wurtzite boron phosphide (P6₃mc, #186) by revPBE+D3(BJ) => shear modulus (Hill average) 172.1 GPa, Young's modulus (Hill average) 389.2 GPa, elastic constant C11 432.4 GPa, elastic constant C12 64.31 GPa, elastic constant C13 23.74 GPa [observed: BP (F-43m): shear modulus = 136 GPa, Young's modulus = 324 GPa]
ordered PbSnS₁.₅Se₀.₅ (R3m, #160), +1.8% [0001]/[11̄00] shear strain by PBE => energy relative to the unstrained cell 0.549 meV/atom, shear stress 0.472 GPa